At the VASP (PBEsol with hybrid band edges) level, magnesium-doped GaN with a dopant concentration of 10^15.7 cm⁻³, annealed at 850 °C after growth at 900 °C, an anion share of 1 and a hydrogen partial pressure of 10^0 bar (remark: hydrogen from H2 or its compound with the anion, whichever gives it the lower chemical potential) shows an acceptor energy level of 0.529 eV.